Computed values

When Ni on the C site in 3C-carborundum (F-43m) (charge +2, Ni relaxed off the site, like an interstitial beside a vacancy, no free-carrier scattering, 1e20 defects/cm³, 300 K, relaxation-time approximation) is calculated with PBEsol (partly with r2SCAN force constants) + T-matrix and Boltzmann transport (remark: the same calculation in r2SCAN missed its lab check on dopants that give free carriers; the defect's scattering is probably a little low; may not be converged in the phonon mesh; from a small supercell, whose images affect the defect strongly), the cut-off frequency below which phonon modes account for 50% of the lattice heat conduction is 1.8 THz and the phonon mean free path Λ corresponding to a normalized cumulative thermal conductivity of 50% is 2700 nm.
We ran PBEsol (partly with r2SCAN force constants) + T-matrix and Boltzmann transport on Co on the Ga site in cubic gallium(III) arsenide (charge -1, 3 unpaired electrons, no free-carrier scattering, 1e20 defects/cm³, 300 K, relaxation-time approximation) (remark: the same calculation in r2SCAN missed its lab check on dopants that give free carriers; the defect's scattering is probably a little low; leaves out scattering by the defect's spin or reorientation; the change in the bonds probably reaches beyond the atoms calculated) and found that its cut-off frequency below which phonon modes account for 50% of the lattice heat conduction is 1.5 THz and its phonon mean free path Λ corresponding to a normalized cumulative thermal conductivity of 50% is 230 nm.